{"formula": "Au4Al", "sg": "P213", "case": "r2SCAN structure", "xc": "r²SCAN + Boltzmann transport with a constant mean free path", "remark": "this method missed its lab check; the mean Hall coefficient's sign depends on the scattering that is assumed; the bands' parts of the mean Hall coefficient nearly cancel, so unequal scattering could change even its sign", "ordinary Hall coefficient R0 in the weak-field limit at 295 K (negative for electron-like carriers) [×10⁻¹⁰ m³/C]": 0.961}
{"formula": "CdO4Pd3", "sg": "Pm-3n", "case": "after r2SCAN structural relaxation", "xc": "PBEsol + Boltzmann transport with a constant mean free path", "remark": "the same calculation in r2SCAN missed its lab check; it has a gap, or nearly one, in some functional, so may be no metal; the mean Hall coefficient's sign depends on the scattering that is assumed", "ordinary Hall coefficient R0 in the weak-field limit at 295 K (negative for electron-like carriers) [×10⁻¹⁰ m³/C]": -17.2}
{"formula": "YCuP2", "sg": "P4/nmm", "case": "r2SCAN structure", "xc": "PBEsol + Boltzmann transport with a constant mean free path", "remark": "the same calculation in r2SCAN missed its lab check; the mean Hall coefficient's sign depends on the scattering that is assumed; so anisotropic that a polycrystal's value can lie far from the mean", "ordinary Hall coefficient R0 at 295 K in a weak field parallel to a (negative for electron-like carriers) [×10⁻¹⁰ m³/C]": 0.024, "295 K low-field ordinary Hall coefficient (B along c, electrons negative, holes positive) [×10⁻¹⁰ m³/C]": 1.65, "direction-averaged ordinary low-field Hall coefficient RH at 295 K (negative for electrons) [×10⁻¹⁰ m³/C]": 0.565}
{"formula": "rock-salt HgTe", "sg": "Fm-3m", "case": "r2SCAN structure", "xc": "LAK + Boltzmann transport with a constant mean free path", "remark": "the same calculation in r2SCAN missed its lab check; without dispersion, so weakly bound layers or chains may lie too far apart; the lattice has imaginary phonons at 295 K in one or more functionals; the mean Hall coefficient's sign depends on the scattering that is assumed", "ordinary Hall coefficient R0 in the weak-field limit at 295 K (negative for electron-like carriers) [×10⁻¹⁰ m³/C]": 1.94}